Computed values

With PET-MAD-S 1.6 (machine-learned potential), we obtain for rhombohedral intermetallic La₂Rh₃Zn (R3̄m) a formation energy from the elements of -0.75 eV/atom.
Calculations on cubic tin dichloride (SnCl₂) (Fm3̄m) with r²SCAN+rVV10 yield a density ρ of 3.888 g/cm^3, an average nearest-neighbour interatomic distance of 2.974 Å, a lattice parameter a of 6.867 Å and a minimum pair distance r_min around Sn sites of 2.974 Å. Experiment gives SnCl2 (Pnma) a density of 3.95 g/cm³ (given as specific gravity).
With MACE-MPA-0+D3(BJ) (machine-learned potential), we obtain for C2H7N3O2 (P-1) (+2.4% biaxial strain in the (010) plane) a strain energy of 0.867 meV/atom and an average in-plane stress (tensile positive) of 0.563 GPa.
Calculations on Hf4CrN4 (I4/m) (on the lattice of Hf4TiN4) with PBEsol+DMFT yield a highest long-lived on-site d-electron moment in the paramagnetic (PM) phase of 1.046 μ_B, a max. instantaneous d moment of 2.245 μ_B and a QP mass enhancement of 1.947.